First-principles data

Formula	Symmetry	Case	Theory	Remark	Result
InAl₃Sb₄	R3m	(112̄0) face, film thickness 11.1 Å	N12	doubtful: it includes the strain energy of another functional's geometry	surface energy γ 0.47 J m-2
Cs2InCrI6	Fm-3m	(110) surface, 16.6 Å film	HISS	not the ground state; doubtful: the k-mesh, or the interpolation on it, may be too coarse	electron affinity χ 5.13 eV
quadruple perovskite NaCu₃V₄O₁₂	-	Zn incorporated on the Cu sublattice, 1 of 6 replaced	PBEsol	-	substitutional energy -1.38 eV
CsCl-type TiCo	-	-	PBEsol+SOC	-	electronic DOS in a window of about ±0.4 eV centered on the Fermi energy 1.157 states/eV per atom; maximum spin magnetic moment on a single atom 0.870 μ_B; largest single-atom μ_orb (magnitude) 0.033 μ_B
LaPtSiGe	Amm2	-	PET-OMat-S (machine-learned potential)	-	polycrystalline transverse sound velocity 2.363 km/s; θD from the mean sound velocity 286.4 K
Ta2N	P-31m	Ge substituting for Ta, 1 in 18	r2SCAN	-	substitutional energy 3.35 eV
Cd₈Se₅Te₃	P3m1	neutral Te monovacancy (site 1 of 3), 48-atom supercell, referenced to the pure elements	N12	doubtful: it includes the strain energy of another functional's geometry	ΔEf 2.40 eV
HfSn₂Se₆	P3̄1m	-	HSE06+D3	-	calculated minimum direct band gap 1.269 eV
Bi₂Te₂O₇	C2/m	-	MACE-MPA-0+D3(BJ) (machine-learned potential)	-	bulk modulus B 48 GPa
Ge₃Se₅O	P1	-	HSE06	-	calculated bandgap 1.99 eV
Ca₄NAsTe	Cmcm	P incorporated on the As sublattice, 1 of 4 replaced	MACE-MPA-0 (machine-learned potential)	-	substitutional energy 0.29 eV
Hf₆AlN	R3̄	(112̄0) face, film thickness 8.3 Å	r2SCAN	-	surface energy γ 2.16 J m-2